According to optB86b-vdW, ordered Cs1.5K0.5AgAs (space group Pm, No. 6) has a volume of 34 Å³ per atom.
According to HSE06, a (010)-oriented surface of Tl3Cs2Cl5 (space group C2/m, No. 12) (9.1 Å film) has a mean distance to the nearest neighbour of 3.071 Å, a distance between the film's outermost nuclei of 7.251 Å and a shortest distance between two atoms of 2.902 Å.
At the r²SCAN level, a Sn-for-Al substitution (SnAl) (6-fold site) in Al7Cu2Sc3 (space group C2/m, No. 12) (1 in 21) shows a density of states within about 0.4 eV of the Fermi level of 0.367 states/eV per atom.
According to r²SCAN, Al4Ga3CuCa2 (space group C222, No. 21) has a lattice constant a of 5.907 Å, a lattice constant b of 5.913 Å and a lattice constant c of 11.01 Å.
At the GGA-PBEsol level, an I-for-S substitution (IS) (site 2 of 7) in HgAg4Ge2S7 (space group Cc, No. 9) (1 in 14) shows a lattice constant a of 17.93 Å, a lattice constant b of 6.863 Å, a lattice constant c of 10.34 Å, a mean distance from the doped site to its 4 nearest neighbours of 2.854 Å and a change in volume per atom of 3.574 %.
At the GGA-PBEsol level, a P-for-S substitution (PS) (next to 1 Ag, 1 Ga and 2 Zn) in GaZnAgS3 (space group Cm, No. 8) (1 in 18) shows a substitution energy of 1.8 eV.
At the N12 level, a film with its surfaces parallel to the (100) planes of Ni4Pd (about 7 Å thick ({211} on the underlying cubic axes)) shows a density of states within about 0.2 eV of the Fermi level of 1.727 states/eV per atom, a spin polarisation near the Fermi level of -79.17 % and a largest spin moment on one atom of 0.689 μB.
According to GGA-PBEsol, a (11-20)-oriented surface of WTa2N3 (space group P-6m2, No. 187) (8.7 Å film) has a surface energy of 2.7 J/m².
At the MGGAC level, a neutral Ti-on-La antisite in LaTi2Rh2 (space group I4/mmm) (25-atom cell) (remark: doubtful: a missing or small moment may come from starting with too little spin, or none) shows a density of states within about 0.4 eV of the Fermi level of 0.952 states/eV per atom.
According to GGA-PBEsol, a Bi-for-Si substitution (BiSi) (site 2 of 2) in ScSi2NbO8 (space group I-4, No. 82) (1 in 4) (remark: doubtful: the moment doesn't fit the electron count, so bands are partly filled on this k-mesh) has a calculated widest gap near the Fermi level of 2.148 eV and a calculated gap between filled and empty levels of 0.000 eV.
At the r2SCAN+rVV10+SOC level, the (100) surface of Tl2HSBr (space group P21/m) (12.0 Å film) shows an electron affinity of 3.0 eV.
According to vdW-DF-C09, the (001) surface of BiGaO3 (space group P21/c) (15.1 Å film) has an ionization potential of 5.8 eV.